First-principles data

Rb2LiAsO4 in P21, Cs substituting for Rb (7-fold site), 1 in 8 by r²SCAN+D4 (remark: doubtful: it includes the strain energy of another functional's geometry) => substitutional energy 0.05 eV
monoclinic TaNbO₅ in C2, Cl(O) (site 1 of 6), 1-in-20 replacement by r²SCAN+D3(BJ) => substitutional energy 4.26 eV
tetragonal Y₅Bi₄Te in I4/m by r2SCAN meta-GGA => formation energy from the elements -1.25 eV per atom
PbSnSSe in P21/m, (010) surface, 4.2 Å film by HSE06 hybrid DFT => theoretical bandgap 2.02 eV
ZrCoBC, film with its surfaces parallel to the (100) planes, around 10 Å in thickness, indices relative to the ordered structure's axes, outermost Co exchanged for Mn by DFT (PBEsol) => theoretical bandgap 0.00 eV
tetragonal SrCd₂Ge₂ in I4/mmm, (100) surface, 8.9 Å thin film by rev-vdW-DF2 => theoretical bandgap 0.00 eV
monoclinic aluminium monosulfide in C2/m by r2SCAN meta-GGA (remark: doubtful: it includes the strain energy of another functional's geometry) => formation energy from the elements -1.00 eV per atom
Fe2C in Pbcm, (010) surface, 4.9 Å film by SevenNet-0 (machine-learned potential) => specific surface energy 3.16 J m⁻²
Cd3SSeTe in P63mc, (10-10) surface, 7.5 Å film by PET-OMAD-S (machine-learned potential) => specific surface energy 0.24 J m⁻²
monoclinic Ca₃Cu₄Si₂ in C2/m by HSE06 hybrid DFT => density of states N(E) averaged over approximately E_F ± 0.4 eV 0.332 states/eV per atom
stannite-type Cu₂HgGeS₄, As(Hg), 1-in-4 replacement by GAM (remark: doubtful: it includes the strain energy of another functional's geometry) => substitutional energy 1.26 eV
tetragonal Rb₂MgSnTe₄ in I4̄2m by DFT (PBEsol) => electron effective mass m* 0.35 m₀
Ru5Rh in R32, (10-10) surface, 5.4 Å film by HSE06 hybrid DFT => density of states N(E) averaged over approximately E_F ± 0.2 eV 1.017 states/eV per atom
RuI3 in P-31m, sheet, 2 layers by r²SCAN+D3(BJ) => theoretical bandgap 0.00 eV
HfCoAl2 in Cmcm, (001) surface, 9.9 Å film by mBEEF => work function φ 4.07 eV
rhombohedral CsTcCl₆ in R3̄m, Rb(Cs), 1-in-4 replacement by optPBE-vdW (remark: doubtful: the average over energy may be far from the value at the Fermi level itself, and can even change the other way) => density of states N(E) averaged over approximately E_F ± 0.4 eV 0.903 states/eV per atom
monoclinic PdAu₂Sn₂Sb₂ in C2/m, (010) surface, 10.6 Å thin film by HSE06 hybrid DFT (remark: doubtful: it includes the strain energy of another functional's geometry) => specific surface energy 0.70 J m⁻²
monoclinic CoCu₂Al₄ in C2/m, Au(Cu), 1-in-10 replacement by HSE06 hybrid DFT => density of states N(E) averaged over approximately E_F ± 0.4 eV 0.313 states/eV per atom
wulfenite (PbMoO4) in I41/a by r2SCAN meta-GGA => B_0 76 GPa [experimental value: bulk modulus = 70.8 GPa (wulfenite, single crystal, 298 K, adiabatic)]
Mg₂Sc₂MnS₆, film with its surfaces parallel to the (110) planes, thickness t ≈ 10 Å (ordered-cell indices) by HSE06 hybrid DFT => magnetization M 0.45 Bohr magnetons per atom
YAu2Al2 in I4/mmm, (100) surface, 10.2 Å film by rVV10 => work function φ 4.47 eV
monoclinic Sr₃Cu₂In₄ in C2/m, (110) surface, 4.3 Å thin film by r2SCAN meta-GGA => theoretical bandgap 0.00 eV
monoclinic TiAg₂Cu₃Al₄ in Cm, (010) surface, 6.2 Å thin film by DFT (PBEsol) => specific surface energy 1.29 J m⁻²
orthorhombic TaPt in Cmcm by PET-MAD-S 1.6 (machine-learned potential) => formation energy from the elements -0.68 eV per atom
trigonal InAl₂NAs₂ in P3m1, (112̄0) surface, 9.6 Å thin film by PET-OMat-S (machine-learned potential) => specific surface energy 0.59 J m⁻²
manganese(IV) oxide, film with its surfaces parallel to the (001) planes, around 10 angstroms thick, outermost oxygen swapped out for selenium by HSE06 hybrid DFT => work function φ 5.91 eV
Ti4AlN3 in P63/mmc, Ca substituting for Ti (3-fold site), 3.12% Ca by r2SCAN meta-GGA => a-axis lattice constant 2.992 Å, lattice parameter c 23.52 Å, mean distance between the dopant and its 3 nearest neighbours 2.278 Å, ΔV/V (per-atom volumes) 1.335 %
rhombohedral ordered PbS₀.₆Te₀.₄ in R3̄m by DFT (PBEsol) (remark: doubtful) => electron effective mass m* 0.13 m₀
orthorhombic PtNi₆AgAl₈ in Cmmm, V(Ni)[0] (site 3 of 3), 32-atom supercell, elemental reference states by GAM (remark: doubtful: it includes the strain energy of another functional's geometry) => formation energy 2.63 eV
monoclinic Sr₃Rh₄Zn₂ in C2/m, (001) surface, 8.3 Å thin film by PET-OMAD-S (machine-learned potential) => specific surface energy 0.97 J m⁻²
tetragonal CeIr₂Ge₂ in P4/nmm by EV93 => density of states N(E) averaged over approximately E_F ± 0.2 eV 0.828 states/eV per atom, spin polarization near E_F 40.00 %, maximum local spin moment 0.549 μ_B
tetragonal ordered Hf₀.₅Ti₀.₅Ag in P4mm, Nb(Hf), 1-in-8 replacement by DFT (PBEsol) => substitutional energy 0.74 eV